Simulation summary

* C22H24La2O16 in P-1, No. 2: r2SCAN+rVV10 average atomic basin volume of lanthanum from Bader analysis 17.7 Å³, average atomic basin volume of hydrogen from Bader analysis 5.2 Å³, average atomic basin volume of carbon from Bader analysis 9.0 Å³, average atomic basin volume of oxygen from Bader analysis 16.5 Å³
* ZrGaSn in Cmcm, No. 63: r²SCAN average atomic basin volume of zirconium from Bader analysis 16.2 Å³, average atomic basin volume of gallium from Bader analysis 21.3 Å³, average atomic basin volume of tin from Bader analysis 24.4 Å³
* Sc10Si3As3 in P-62m, No. 189: r²SCAN average atomic basin volume of scandium from Bader analysis 12.9 Å³, average atomic basin volume of silicon from Bader analysis 30.3 Å³, average atomic basin volume of arsenic from Bader analysis 29.3 Å³
* FeRuIrAl in F-43m, No. 216: r²SCAN average atomic basin volume of iron from Bader analysis 9.5 Å³, average atomic basin volume of ruthenium from Bader analysis 17.7 Å³, average atomic basin volume of iridium from Bader analysis 21.4 Å³, average atomic basin volume of aluminum from Bader analysis 4.6 Å³
* SrRhSn in C2/m, No. 12: r²SCAN average atomic basin volume of strontium from Bader analysis 20.4 Å³, average atomic basin volume of rhodium from Bader analysis 26.0 Å³, average atomic basin volume of tin from Bader analysis 32.1 Å³
* ZnSO4·4H2O in P2_1/c, No. 14: r2SCAN+rVV10 average atomic basin volume of zinc from Bader analysis 8.7 Å³, average atomic basin volume of hydrogen from Bader analysis 1.8 Å³, average atomic basin volume of sulfur from Bader analysis 3.5 Å³, average atomic basin volume of oxygen from Bader analysis 15.7 Å³
* PdCu3Zn4 in P4/mmm: r²SCAN average atomic basin volume of palladium from Bader analysis 16.9 Å³, average atomic basin volume of copper from Bader analysis 12.7 Å³, average atomic basin volume of zinc from Bader analysis 12.0 Å³
* ScMnCoC2 in I-4m2, No. 119: r²SCAN average atomic basin volume of scandium from Bader analysis 10.4 Å³, average atomic basin volume of manganese from Bader analysis 9.1 Å³, average atomic basin volume of cobalt from Bader analysis 9.6 Å³, average atomic basin volume of carbon from Bader analysis 11.2 Å³
* Zr2Rh3Cd in P-3m1, No. 164: r²SCAN average atomic basin volume of zirconium from Bader analysis 12.9 Å³, average atomic basin volume of rhodium from Bader analysis 20.0 Å³, average atomic basin volume of cadmium from Bader analysis 16.6 Å³
* SrLaMnO4 in Cmcm, No. 63: r2SCAN+U average atomic basin volume of strontium from Bader analysis 15.8 Å³, average atomic basin volume of lanthanum from Bader analysis 18.3 Å³, average atomic basin volume of manganese from Bader analysis 7.4 Å³, average atomic basin volume of oxygen from Bader analysis 13.2 Å³
* Ti2MoC3 in Pnma, No. 62: r²SCAN average atomic basin volume of titanium from Bader analysis 7.7 Å³, average atomic basin volume of molybdenum from Bader analysis 11.0 Å³, average atomic basin volume of carbon from Bader analysis 11.5 Å³
* Ba2Ag3In in Cm, No. 8: r²SCAN average atomic basin volume of barium from Bader analysis 29.1 Å³, average atomic basin volume of silver from Bader analysis 28.9 Å³, average atomic basin volume of indium from Bader analysis 30.5 Å³
* BaCa3Pd in Pm-3m: r²SCAN average atomic basin volume of barium from Bader analysis 45.9 Å³, average atomic basin volume of calcium from Bader analysis 24.0 Å³, average atomic basin volume of palladium from Bader analysis 77.5 Å³
* CaCuMg30O32 in P4/mmm: r2SCAN+U average atomic basin volume of calcium from Bader analysis 9.8 Å³, average atomic basin volume of copper from Bader analysis 8.7 Å³, average atomic basin volume of magnesium from Bader analysis 4.5 Å³, average atomic basin volume of oxygen from Bader analysis 14.1 Å³
* Cr2Ir3B5 in Imm2, No. 44: r²SCAN average atomic basin volume of chromium from Bader analysis 8.7 Å³, average atomic basin volume of iridium from Bader analysis 16.2 Å³, average atomic basin volume of boron from Bader analysis 6.8 Å³
* Sr2Ni2GeN in Immm, No. 71: r²SCAN average atomic basin volume of strontium from Bader analysis 19.5 Å³, average atomic basin volume of nickel from Bader analysis 17.3 Å³, average atomic basin volume of germanium from Bader analysis 26.8 Å³, average atomic basin volume of nitrogen from Bader analysis 14.4 Å³